Simulation summary

CaAlSi in I4₁md, Sb atom occupying a Si lattice site (Sb_Si), 1 out of 10 | r²SCAN+SOC (remark: doubtful: it includes the strain energy of another functional's geometry) | substitution energy E_sub: -0.18 eV
BaZn in P6₃/mmc | AM05 (remark: doubtful: it includes the strain energy of another functional's geometry) | ΔEf: -0.03 eV per atom
HfZr₇N₄ in P3m1 | PBEsol | ΔEf: -1.32 eV per atom
Mg₃ZnO₄ in P4̄3m, Cl atom occupying an O lattice site (Cl_O), 1 out of 16 | r²SCAN+D3(BJ) (remark: doubtful: it includes the strain energy of another functional's geometry) | substitution energy E_sub: 4.01 eV